Simulation summary

InGaZnO<sub>4</sub> in a low-density amorphous state at 5.24 g/cm³, O atom (bonded to 1 In, 1 Ga and 2 Zn at 1.87 to 2.38 Å), defect-free, melt-quenched sample 7 by LAK on r2SCAN geometries (remark: such values missed their lab check; a learned potential made the glass) => quadrupole coupling C_Q of ¹⁷O -2.05 MHz